- CsKAgSbCl6 (P42/mmc): PET-OMat-S (machine-learned potential) E_f -1.40 eV atom⁻¹